Computed values

* amorphous InGaZnO4 with a low mass density of 4.75 g cm⁻³, O atom (bonded to 3 In and 1 Ga at 1.95 to 2.62 Å), pristine structure from quench run 5: HSE06 on r2SCAN geometries (remark: such values missed their lab check; a learned potential made the glass) ¹⁷O C_Q -3.80 MHz
* amorphous gallium-zinc oxide (1:2 Ga:Zn), O atom (neighbours Ga at 1.87 Å (which has 4 O), Ga at 1.91 Å (4 O), Zn at 2.00 Å (4 O), Zn at 2.38 Å (5 O)), pristine structure from quench run 2: HSE06 ΔSCF on r2SCAN geometries (remark: not checked against measurements; a learned potential made the glass) O 1s XPS binding energy shift vs. the mean over O atoms in the defect-free film 0.35 eV
* 4H-SiC (P63mc), vacancy of C next to a vacancy of Si, 4H polytype, charge -3, spin 1/2, on the hexagonal site of C and the quasi-cubic site of Si, about Cs symmetry, nucleus: Si with 3 C at 1.87 to 1.90 Å, with the most spin: DD-PBE0 on HSE06 geometries (remark: the isotropic part lacks core polarization) Si-29 contact hyperfine constant -394 MHz, ²⁹Si anisotropic HFCC A_aniso (A∥ = A_iso + 2A_aniso) -47.6 MHz
* a-SiO2 with 4.1 OH groups per nm² after chemisorption of Ru(PhEt)(Et-chd) at a surface O-H site to form O-Ru(PhEt)(Et-chd·H)*, reaction Ru(PhEt)(Et-chd·H)* + H2 → Ru(Et-chd·H)(H2)* + PhEt, simulation cell cross-section 1.45 nm²: r2SCAN+rVV10 (remark: not checked against measurements; a lower path may exist; from a constrained structure, not a true saddle; one patch of a glass that a learned potential made; the precursor's own reaction is doubtful; the slab has a lower form) activation energy from the adsorbed state 1.91 eV, apparent activation energy relative to the separated reactants 1.84 eV
* amorphous In-Zn oxide (In:Zn = 1:5), O atom (neighbours Zn at 1.93 Å (which has 4 O), Zn at 1.95 Å (3 O), In at 2.01 Å (5 O); 2.89 Å from the defect) at an O vacancy holding one H (charge +1; as H on metal; the missing O was bonded to 4 Zn; nearest metals Zn at 1.8 Å, Zn at 1.8 Å, Zn at 2.4 Å, Zn at 2.9 Å and Zn at 3.1 Å): r2SCAN ΔSCF (remark: not checked against measurements; a learned potential made the glass; without the cell's charged background, about 0.2 eV higher per unit of positive charge) O 1s XPS binding energy shift vs. the mean over O atoms in the defect-free film -0.84 eV
* diffusion of the Si self-interstitial along the (131) twin boundary in C54 TiSi2, with a the shortest axis and c the longest: DFT-r2SCAN (remark: not checked against measurements) [10-1] migration barrier 0.60 eV, Em in the plane, perpendicular to [10-1] 0.60 eV, minimum migration barrier over directions, relative to the bulk value 0.54 eV, migration barrier in the easiest direction minus the bulk's, plus the segregation energy 0.37 eV
* amorphous Si3N4 film surface with NH2 and NH site densities of 4.3 and 4.3 nm⁻², respectively, reaction NH2* + MeSO3H → O3SMe* + NH3 (MeSO3H = methanesulfonic acid), cell footprint 1.16 nm², gas pressure set to 10 Pa: transition-state theory on HSE06-D3(BJ)//r2SCAN+rVV10 (remark: r2SCAN+rVV10 missed its lab check on sticking probabilities; its edge-sharing tetrahedra may be unusually reactive; one patch of a glass that a learned potential made; the slab has a lower form) Arrhenius activation energy for reaction from the adsorbed state (250 °C) 0.62 eV, log10(k/s⁻¹) from the adsorbed state at 250 °C 6.3, log10 of the backward rate constant (s⁻¹) at 250 °C 2.7, decadic logarithm of the reaction probability per incident molecule at 250 °C -0.5
* gallium nitride, Sn_Ga–V_N center, total magnetic moment 1 μB for q = +1 and 0 μB for q = 0: DFT-r2SCAN total mass-weighted distortion ΔQ (+1/0) 3.58 amu^½ Å, maximum displacement of any atom between the q = +1 and q = 0 geometries 0.24 Å
* the gas-phase reaction BiH2(NMe2) → BiH + HNMe2: ωB97M(2)//PBE0-D3(BJ) (remark: not checked against measurements; the products need a change of spin) Δ‡H at 298 K (one step) 134.7 kJ/mol
* B–P pair (neutral atoms, isolated), lowest-energy electronic solution found, vs. two non-interacting atoms: scalar-relativistic Hartree-Fock (remark: not checked against measurements) pair potential V(r) at r = 0.07 Å 9757.2 eV, pair potential V(r) at r = 0.1 Å 5801.8 eV, pair potential V(r) at r = 0.125 Å 4081.9 eV, pair potential V(r) at r = 0.15 Å 3022.4 eV, pair potential V(r) at r = 0.2 Å 1844.2 eV, pair potential V(r) at r = 0.25 Å 1224.2 eV
* adsorbed CHF3 on hydroxylated alpha-Al2O3(0001), 15.3 bridging OH/nm², intact molecule, surface coverage 0.73 nm^-2: r2SCAN+rVV10 surface distortion energy 0.06 eV, molecular deformation energy on adsorption 0.01 eV, interaction energy of the strained adsorbate and surface in the distortion/interaction analysis -0.48 eV, change in nonlocal dispersion energy on adsorption -0.16 eV, ΔE_ZPE on adsorption 0.02 eV, highest adsorbate harmonic frequency 3145 cm-1
* C adatom overlayer on Ru(10-15), cell cross-section 1.35 nm^2: RPBE//rev-vdW-DF2 (remark: the surface itself rearranges; lies above a mixture of thinner and denser layers in rev-vdW-DF2) average formation energy per adsorbate at a coverage of 11.8 nm⁻², relative to gas-phase CH4 and H2 1.87 eV
* O vacancy in the near-interface region of SiO2 on polar-face GaN, 5.8 Å into amorphous SiO2 from interface 1 (Ga face, (0001), of GaN), site bonded to 2 Si, EF at the GaN VBM, relative to O2 molecules: DFT-HSE06 (remark: one site in one model; not checked against measurements) formation energy (q = 0) 5.94 eV
* clean (110) surface of tungsten, surface W atom (bonded to 10 W, and to C and Al of the adsorbate; 0.1 Å above the adsorbate-free surface's top heavy atom) beside reacted AlMe2Cl (split into C2H6Al (on W) and Cl (on W)), surface coverage 0.88 nm⁻²: r2SCAN ΔSCF on r2SCAN+rVV10 geometries (remark: its lab check passed, but had no case like this; other products may be lower) W 4f7/2 core-electron binding energy (CEBE) from EF on a scale anchored to one measured line 31.25 eV, XPS chemical shift of W 4f7/2 from the substrate component -0.14 eV, initial-state component of the W 4f7/2 binding energy shift with respect to the substrate line 0.03 eV, final-state relaxation term in BE(W 4f7/2) − BE(substrate W 4f7/2) -0.17 eV
* a-In2O3, O atom (bonded to 4 In; 2.64 Å from the defect) at interstitial H (charge -1; as a hydroxyl; nearest metals In at 2.5 Å, In at 2.5 Å, In at 2.6 Å, In at 2.8 Å and In at 2.8 Å): DFT-r2SCAN (remark: such values missed their lab check; a learned potential made the glass; it may ionize in a larger cell; metals trap two of the electrons, and in HSE06 such forms are almost never as stable as charge +1; includes a lasting rearrangement of the glass) ¹⁷O C_Q -3.77 MHz, ηQ 0.41
* aqueous-phase reaction in which peroxyacetic acid oxidizes the Ge-Ge bond of the germanium model cluster Ge(OH)3-GeH3, 1 M etchant, +3 explicit H2O, multi-step oxidation: PBE0-D3(BJ)/SMD//B3LYP-D4 (remark: this method missed its lab check) G_rel of the reactant complex (RC) at 25 °C, with the infinitely separated reactants set to zero 16.9 kJ/mol, Gibbs energy of activation Δ‡G for TS1 measured from the isolated reactants (formation of the Ge-O bond, 25 °C) 73.0 kJ/mol, G_rel of the intermediate (adduct, 25 °C, separated reactants as reference) 62.5 kJ/mol, TS2 free energy at 25 °C referenced to infinitely separated reactants (Ge-O bond making, Ge-Ge and O-O bond breaking) 99.2 kJ/mol, Gibbs free energy of the product complex relative to the separated reactants at 25 °C -343.8 kJ/mol
* gallium arsenide, Ti_Ga defect, defect charge of +1: DFT-r2SCAN (remark: such values missed their lab check, which had only other elements; one k-point can split like atoms by about 0.3 eV) initial-state Ga 2p core-level shift (CLS) in binding energy vs. pristine bulk, mean over 12 atoms 4.0 Å from the defect centre 0.29 eV
* surface reaction Al(CH3CH(CH2)CH3)3(ads) + RhF6(ads) → Al(CH3CH(CH2)CH3)3F(ads) + RhF5(ads) on Al/Rh-terminated RhAl(110): harmonic transition-state theory on optB88-vdW//rev-vdW-DF2 (remark: the same calculation in rev-vdW-DF2 missed its lab check on barriers; no saddle, as the path falls straight to the products; further bonds break past the saddle) 300 °C reverse rate constant per site at unit coverages, log10(k/s⁻¹) -24.2
* silicon, W_i defect, charge +1, spin 1/2, about C3v symmetry, nucleus: Si with 4 Si at 2.34 to 2.47 Å and 1 W at 2.44 Å, 2.44 Å from the atom with the most spin, mean of 3 alike: PBEsol on HSE06 geometries (remark: sensitive to the k-mesh; the isotropic part lacks core polarization) Si-29 contact hyperfine constant -2.11 MHz, ²⁹Si anisotropic HFCC A_aniso (A∥ = A_iso + 2A_aniso) -1.48 MHz
* Pt2CuIn (P4/mmm), (100) top surface, current in that plane and perpendicular to [001], single crystal with fully diffuse surfaces: r2SCAN + a Boltzmann size-effect model (remark: not checked against measurements; its bulk resistivity comes from a calculation that missed its lab check) ρ_film (5 nm, 295 K) 23.3 micro-ohm cm, ρ_film (10 nm, 295 K) 16.7 micro-ohm cm, ρ_film (20 nm, 295 K) 12.9 micro-ohm cm
* the gas-phase ion-pair formation e⁻ + Co(CO)(NO)(OH2) → Co(CO)(OH2)⁺ + NO⁻ + e⁻: B2GP-PLYP-D3(BJ)//ωB97X-D3(BJ) (remark: not checked against measurements) 0 K thermochemical threshold energy 7.07 eV
* the transition state of the gas-phase reaction CoCp(CO)2 + Si(CH3)(OSiH3)3 → Co(CH3)(CO)2 + Si(OSiH3)3(cyclo[CHCHCHCHCH]), singlet path, step 2 of 2; second reactant: a molecular model of a methyl; surface modeled: a low-k organosilicate: ωB97X-D3(BJ) absolute value of the imaginary frequency 73 cm-1, length of the extra cobalt-silicon bond connecting the two reaction partners 2.23 Å, Mayer bond order (MBO) of the additional Co–Si bond linking the reactants 0.62, q_Hirshfeld (first reactant fragment) 0.18 e
* fluorinated monoclinic HfO2(-111) surface at a F coverage of 18.3 nm⁻², ligand transfer F* + SiCl4 → Cl* + SiFCl3, which hands Cl to a top Hf atom (originally bonded to 5 F and 3 O; already with 1 Cl in place of as many F), 1.31 nm^2 surface supercell: rev-vdW-DF2//r2SCAN+rVV10 (remark: not checked against measurements; the starting surface has a lower form; the surface is metastable, as it has a lower form) reactant adsorption energy before reaction (negative means binding) -0.35 eV, energy of the separated products relative to the separated reactants 1.17 eV, energy change from the separated reactants to the products as adsorbed, desorption not included 0.52 eV, desorption energy of the gaseous reaction product 0.65 eV
* Au solute at the Σ9(221)[1-10] STGB in fcc Cu, solute coverage of one atom per 0.77 nm²: DFT-r2SCAN (remark: not checked against measurements) FS segregation energy with the solute staying at the site exposed by cleavage, substitutional site in bulk Cu as zero (negative = bound) -0.55 eV
* an isolated pair of neutral La and Au atoms, lowest electronic state found, head-on collision, by centre-of-mass energy: scalar-relativistic CCSD(T) (remark: not checked against measurements) distance of closest approach at 1000 eV 0.780 Å, distance of closest approach at 3000 eV 0.576 Å
* non-crystalline In–Ga–Zn oxide with [In]:[Ga]:[Zn] = 5:1:3, O atom (bonded to 3 In and 1 Ga; 2.88 Å from the defect) at an O vacancy (charge +2; the missing O was bonded to 3 In and 1 Zn; nearest metals In at 2.3 Å, In at 2.7 Å, Zn at 2.7 Å, In at 2.8 Å and In at 3.4 Å): LAK on r2SCAN geometries (remark: such values missed their lab check; a learned potential made the glass; includes a lasting rearrangement of the glass) ¹⁷O C_Q -4.31 MHz
* gas-phase ion-pair formation e⁻ + n-C3F7 → C3F6⁺ + F⁻ + e⁻, parent molecule: heptafluoropropyl radical: r2SCAN-D4//ωB97X-D3(BJ) (remark: not checked against measurements) 0 K thermochemical threshold energy 9.51 eV
* amorphous indium-gallium oxide (3:1 In:Ga), Ga atom (neighbours O at 1.86, 1.92, 1.94, 1.98 and 2.04 Å; nearest metal In at 3.07 Å; 2.44 Å from the defect) at interstitial H (charge +1; as a hydroxyl; nearest metals Ga at 2.4 Å, In at 2.5 Å, Ga at 2.5 Å, In at 2.5 Å and In at 2.6 Å): DFT-r2SCAN (remark: such values missed their lab check; a learned potential made the glass; the structure isn't a minimum in HSE06) ⁷¹Ga quadrupole coupling constant (C_Q) 20.1 MHz, ηQ 0.82
* bare molybdenum(110), reaction HfCp2Cl2 → Hf(C5H5)2Cl* + Cl* (HfCp2Cl2 = dichlorobis(cyclopentadienyl)hafnium), simulation cell cross-section 1.12 nm²: optB88-vdW//r2SCAN+rVV10 (remark: not checked against measurements) reaction energy to the adsorbed products, relative to the separated reactants -2.14 eV
* Rh (Fm-3m), in shear on (111) along [1-10], other stresses relaxed: DFT-r2SCAN strain normal to the shear plane at 1.4% shear strain 0.0 %, strain normal to the shear plane at 3.5% shear strain 0.1 %, strain normal to the shear plane at 7% shear strain 0.4 %, strain normal to the shear plane at 10.5% shear strain 0.9 %, strain normal to the shear plane at 12.2% shear strain 1.2 %, strain normal to the shear plane at 14% shear strain 1.6 %
* C-type yttria, Al_i defect: DFT-HSE06 (remark: a lower state may be missing; the carriers may be the host's own; a charge may not be stable; the host's gap may be too narrow; this method missed its lab check) trap level Et − Ev (0/-1) 5.09 eV, trap depth Ec − Et (0/-1) 0.56 eV
* [CoF(H2O)5]⁺ in aqueous solution, octahedral quartet, three unpaired electrons: B3LYP-D4/C-PCM with no outer waters bond length r(O-H) at the H bearing the most positive charge 0.971 Å, ZPE 322.2 kJ/mol, CN_Co 6